Computed values

The reaction Al-O + H2 → Al-H + H-O of one molecule with one Al-O bond in vitreous Zr2Al2O7 (at one 1.73 Å bond picked as typical, with the attacked Al bonded to 4 O, and the leaving O to 2 Al and 1 Zr at angles of 117° and 130° to the bond, at the transition state) was studied in r²SCAN+rVV10 (remark: a learned potential made the glass; other bonds change too; the attacked bond doesn't fully break), where its Al–O distance (attacked atom to leaving atom) equals 1.81 Å, its distance between the attacked Al and the attacking H of the molecule equals 2.09 Å, its interatomic distance between the reacting molecule's attacking H and the migrating H equals 1.41 Å and its internuclear distance r from the migrating H to the leaving-group O equals 1.01 Å.
Within r²SCAN+rVV10, the reaction Al-O + H2 → Al-H + H-O of one molecule with one Al-O bond in vitreous LaAlO3 (at one 1.78 Å bond picked for a low transition state, with the attacked Al bonded to 4 O, and the leaving O to 3 Al and 1 La at angles of 91°, 92° and 175° to the bond, in the product) (remark: a learned potential made the glass; other bonds change too; the attacked bond doesn't fully break) is found to have an Al–O distance (attacked atom to leaving atom) of 2.01 Å, a distance between the attacked Al and the attacking H of the molecule of 1.67 Å, an interatomic distance between the reacting molecule's attacking H and the migrating H of 1.84 Å and an internuclear distance r from the migrating H to the leaving-group O of 0.98 Å.